First-principles data

PET-MAD-S 1.6 (machine-learned potential) gives In3Ga3Sb2As4 (space group Cm, No. 8) a volume of 27.6 Å³ per atom.